DFT results

r2SCAN+rVV10 predicts that LaYAsSe [R3m] has a 4p-projected electron count per As site in the occupied bands of 3.8, a mean energy of the filled arsenic 4p states measured from the Fermi level of -2.93 eV, a 4p-projected electron count per Se site in the occupied bands of 4.6 and a mean energy of the filled selenium 4p states measured from the Fermi level of -4.56 eV.